According to RPBE//r²SCAN+rVV10, the etch reaction LiF(s) + CH3OH(g) → Li(OCH3)(g) + HF(g) of periodic bulk crystal of LiF [Fm-3m] (remark: only r2SCAN+rVV10 has a lab check's verdict) has an overall reaction energy per atom removed of 3.06 eV. According to RPBE//r²SCAN+rVV10, the etch reaction MgCl2(s) + 2 CH3CN(g) → MgCl2(CH3CN)2(g) of periodic bulk crystal of MgCl2 [R-3m] (remark: only r2SCAN+rVV10 has a lab check's verdict) has an overall reaction energy per atom removed of 0.07 eV.